{"formula": "D0c Pt3Al", "case": "W substituting for Pt (site 1 of 2), W doping level: 4.17%", "xc": "HISS", "remark": "doubtful", "DOS within ~0.4 eV of E_F [states/eV per atom]": 0.347}
{"formula": "Si4Ge3Sn", "sg": "C2", "case": "Pb substituting for Sn, 1 in 6", "xc": "vdW-DF3-opt2", "remark": "doubtful: it includes the strain energy of another functional's geometry", "substitutional energy [eV]": 0.80}
{"formula": "ZrTi2SnSe8", "sg": "P2/m", "case": "nanosheet, 2-layer", "xc": "HSE06+D3(BJ)", "ionization potential [eV]": 6.08}
{"formula": "ZrTiTe4", "sg": "P2/m", "xc": "HSE06+D3(BJ)", "DOS within ~0.4 eV of E_F [states/eV per atom]": 0.271}